Simulation summary

Crystal	Space group	Case	Method	Remark	Result
Al$_{2}$NiLi	Fm$\bar{3}$m	-	SCAN	-	average volume per atom 12 Å^3/atom
NiPtGeSi	Pm	-	LDA	-	average volume per atom 14 Å^3/atom
LaOBiS$_{2}$	-	two-dimensional structure, biaxially strained in plane by +1%	r²SCAN+rVV10	-	electron affinity (EA) 4.3 eV
cubic perovskite AlLaO$_{3}$	-	uniaxial [111] strain of -1.5%	SevenNet-l3i5 (machine-learned potential)	without LO-TO splitting	highest Γ-point phonon frequency 645 cm⁻¹